With r²SCAN, we obtain for Ta4AuC3 (P6_3/mmc) (remark: metallic, and in good metals electrons carry most of the heat) a K/G of 2.23, a longitudinal sound velocity of 5.31 km s⁻¹, a shear wave velocity of 2.81 km s⁻¹, a Debye sound velocity vD of 3.14 km s⁻¹, a TD of 399 K and a κ_min of 1.1 W/(m K).

Calculations on RbMnBr4 (C2/c) with HSE yield a magnitude of the largest Mn magnetic moment within atomic spheres of 3.98 μ_B.

With r²SCAN, we obtain for VCrC (P3m1) a ħω_p (intraband, unscreened) of 3.78 eV, a lowest bulk plasmon energy of 12.31 eV, an αs (opaque sample) of 40 %, a visible light transmittance of a 10 nm film of 14 % and an average interband ε₂ between 800 and 2500 nm of 41.

Calculations on Hf8C5N3 (R-3m) with r²SCAN yield a mean Bader basin volume V_Bader of Hf of 11.0 Å3, a mean Bader basin volume V_Bader of C of 13.7 Å3 and a mean Bader basin volume V_Bader of N of 12.7 Å3.

Calculations on Ba2GaSbO (P2_1/m) with r²SCAN yield an Eg (r2SCAN, no SOC) of 0.35 eV.

With r²SCAN, we obtain for CaPdAuBi (F-43m) a Fermi-level density of states of 0.32 per eV per atom.

With r2SCAN+rVV10, we obtain for Li4ZnBr6 (Cc) an occupation n_3d per Zn atom of 10, an occupied Zn 3d band centre relative to the VBM of -5.29 eV, an occupation n_4p per Br atom of 5.7 and an occupied Br 4p band centre relative to the VBM of -1.29 eV.

Calculations on CrRh4AgGa2 (P4/mmm) with r²SCAN yield a mean Bader basin volume V_Bader of Cr of 9.5 Å3, a mean Bader basin volume V_Bader of Rh of 16.3 Å3, a mean Bader basin volume V_Bader of Ag of 14.4 Å3 and a mean Bader basin volume V_Bader of Ga of 11.5 Å3.

Calculations on RbInH2 (Pnma) with r²SCAN yield a calculated energy gap of 1.7 eV.

With r²SCAN, we obtain for TlCrAsO6 (C2) an avg. Bader charge (Tl) of 1.77 e, an avg. Bader charge (Cr) of 2.07 e, an avg. Bader charge (As) of 2.88 e and an avg. Bader charge (O) of -1.12 e.

Calculations on SnTe2 (R-3m) with r2SCAN+rVV10 yield a ħω_p (intraband, unscreened) of 2.73 eV, an unscreened plasma energy (minimum over polarisation directions) of 2.47 eV, a lowest bulk plasmon energy of 15.62 eV, a quasi-static Q_LSPR (−ε1/ε2) at 633 nm of 0.00, an αs (opaque sample) of 50 % and a visible light transmittance of a 10 nm film of 38 %.

With r²SCAN, we obtain for AgZn2GaAl (P2_1/m) an electric field gradient Vzz at Ag of -1.37 ×10²¹ V/m², an EFG asymmetry parameter η at the Ag site of 0.68, an electric field gradient Vzz at Ga of 0.91 ×10²¹ V/m², an EFG asymmetry parameter η at the Ga site of 0.18, a magnitude of the Ga quadrupole coupling constant of 3.75 MHz and a Ga NQR frequency ν_NQR (highest line) of 1.89 MHz.